First-principles data

PdCrF6 in P-1 by r2SCAN+U → formation energy -2.23 eV per atom
Pb4O2SCl2 in C2/m by r2SCAN+rVV10 → formation energy -1.25 eV per atom
IrRu2V in Ama2 by r2SCAN → formation energy -0.29 eV per atom
CaSr3 in Pm-3m by r2SCAN → formation energy 0.01 eV per atom
RhNi3Se4 in P-43m by r2SCAN → formation energy -0.29 eV per atom
Hf9Mo4Ge in P63/mmc by r2SCAN → formation energy -0.23 eV per atom
Fe2ZnAc3O9 in P-3m1 by r2SCAN+U → formation energy -2.75 eV per atom
WHg2Br8 in P-1 by r2SCAN+rVV10 → formation energy -0.48 eV per atom